Simulation summary

We ran HISS on a Cu interstitial defect in monoclinic HfO2 (space group P21/c, #14) (total magnetic moment 1 μB for q = 0 and 0 μB for q = -1) (remark: one charge is never the lowest (negative U)) and found that its configuration-coordinate difference ΔQ between the q = 0 and q = -1 equilibrium geometries is 2.60 amu^½ Å and its maximum displacement of any atom between the q = 0 and q = -1 geometries is 0.14 Å.